Calculated properties

* reaction Ru(CH3)Cp(CO)2* → RuCp(CO)2* + CH3* on Ru(0001) precovered with 10.1 H per nm², lateral cell area: 1.59 nm²: rev-vdW-DF2 (remark: this method missed its lab check on clean surfaces' barriers; the search may have missed a lower arrangement of the layer) activation barrier from the adsorbed reactant 0.53 eV, energy of the transition state relative to the gas-phase reactant -1.97 eV, energy of the transition state less that on the clean surface, both relative to the gas 0.43 eV
* gaseous Ta(NMe2), name: (dimethylamido)tantalum: G0W0@ωB97X-D3(BJ)//ωB97X-D3(BJ) (remark: not checked against measurements) binding energy of occupied level 1 (counted from the highest, with levels of like energy grouped) 6.3 eV, binding energy of occupied level 2 (counted from the highest, with levels of like energy grouped) 6.5 eV, binding energy of occupied level 3 (counted from the highest, with levels of like energy grouped) 6.8 eV, binding energy of occupied level 4 (counted from the highest, with levels of like energy grouped) 7.3 eV, binding energy of occupied level 5 (counted from the highest, with levels of like energy grouped) 9.2 eV, binding energy of occupied level 6 (counted from the highest, with levels of like energy grouped) 12.0 eV
* a bilayer of H-MoSTe (S-Mo-Te from the bottom) on H-MoSTe (Te-Mo-S from the bottom) in AbA BcB stacking, sites lettered from the bottom, anions in capitals: rev-vdW-DF2 (remark: not checked against measurements) valence band maximum relative to the vacuum above -3.894 eV, conduction band minimum relative to the vacuum above -3.664 eV
* reaction H2* + Cl* → HCl* + H* on Si/Ti-terminated Ti5Si3(0001): optB88-vdW//rev-vdW-DF2 (remark: not checked against measurements; the program warned about an electronic state) reaction energy (each species adsorbed separately) 1.40 eV
* a-InGaZnO (In:Ga:Zn = 2:1:3), O atom (neighbours Zn at 1.92 Å (which has 4 O), In at 2.10 Å (6 O), In at 2.15 Å (6 O), In at 2.25 Å (6 O)), defect-free, quenched sample 1, rearranged to a lower-energy structure, broadened by 1 eV, energy axis aligned to the experimental ZnO peak: r2SCAN with a full core hole (remark: such values missed their lab check; a learned potential made the glass) onset of the O K-edge absorption (where the cross-section reaches 0.25 Mb) 531.94 eV, centroid of the O K-edge absorption (over 528 to 548 eV) 538.80 eV, peak energy of the O K-edge absorption (1st of 2 peaks) 533.8 eV, peak energy of the O K-edge absorption (2nd of 2 peaks) 541.8 eV
* amorphous In-Ga-O with In:Ga = 1:2, In atom (bonded to 6 O; 2.82 Å from the defect) at interstitial H (charge -1; as H on metal; nearest metals Ga at 1.6 Å, Ga at 2.2 Å, Ga at 2.6 Å, In at 2.8 Å and Ga at 3.1 Å): r2SCAN meta-GGA (remark: such values missed their lab check, which had only other elements; a learned potential made the glass; usually not the lowest form at this charge) quadrupole coupling C_Q of ¹¹⁵In 136 MHz, field-gradient asymmetry η 0.24
* a-InGaZnO (In:Ga:Zn = 1:4:1), O atom (bonded to 1 In, 2 Ga and 1 Zn; 3.30 Å from the defect) at an O vacancy with one H 3.1 Å away (charge -1; as H on metal; the missing O was bonded to 3 Ga; the metals nearest to the vacant site are Ga at 1.6 Å, Ga at 2.3 Å, Ga at 2.6 Å, Ga at 3.0 Å and Zn at 3.2 Å): r2SCAN meta-GGA (remark: such values missed their lab check; a learned potential made the glass; it may ionize in a larger cell; metals trap two of the electrons, and in HSE06 such forms are almost never as stable as charge +1; includes a lasting rearrangement of the glass) quadrupole coupling C_Q of ¹⁷O 1.39 MHz, field-gradient asymmetry η 0.66
* Si(111)-2×2 with adatoms plus rest atoms, clean, surface Si atom (bonded to 3 Si, and to F of the adsorbate; 0.3 Å above the adsorbate-free surface's top heavy atom) beside reacted HF (split into F (on Si) and H (on Si)), at a coverage of 0.65/nm²: r2SCAN ΔSCF on r2SCAN+rVV10 geometries (remark: the real surface's full reconstruction is left out; other products may be lower) core-level Si 2p3/2 binding energy (from the vacuum level of the adsorbate-free surface, calibrated to one measured line) 105.58 eV, core-level Si 2p3/2 binding-energy shift (relative to the substrate's own line) 1.50 eV, initial-state part of the Si 2p3/2 shift (relative to the substrate's own line) 1.35 eV, final-state (screening) part of the Si 2p3/2 shift (relative to the substrate's own line) 0.15 eV